Calculated properties

non-crystalline InGaZnO4 formed by cooling at 270 kelvin per picosecond, In atom (with a share of the trapped electrons; neighbours O at 2.19, 2.21, 2.22, 2.34 and 2.52 Å; nearest metal In at 2.66 Å; 4.64 Å from the defect) at an O vacancy holding one H (charge -1; as H on metal; the missing O was bonded to 1 In, 1 Ga and 1 Zn; nearest metals Zn at 1.5 Å, Ga at 2.0 Å, In at 2.8 Å, In at 3.2 Å and Ga at 3.3 Å) / r2SCAN (remark: such values missed their lab check, which had only other elements; a learned potential made the glass; it may ionize in a larger cell; metals trap two of the electrons, and in HSE06 such forms are almost never as stable as charge +1) / indium-115 quadrupolar coupling C_Q: -324 MHz / EFG tensor asymmetry: 0.79